Computed values

crystal, case, functional, ⟨d⟩ of the stretching bonds [Å]
OH-terminated α-cristobalite SiO2(101) with 4.9 single Si-OH groups per nm², "band of the Si-O stretch of OH bonded to Si (one mode per cell) at the reacting site before the step O-HfCl(OH)2* + H2O → O-Hf(OH)3* + HCl (earlier: HfCl4 binds at O-H and loses Cl as HCl, then H2O replaces the grafted group's Cl with OH, releasing HCl (twice)), 1.6 nm² supercell", rev-vdW-DF2, 1.629